First-principles data

TPSS predicts that the (110) surface of RaO (space group Fm-3m) (22.1 Å film) has an electron affinity of 1.1 eV.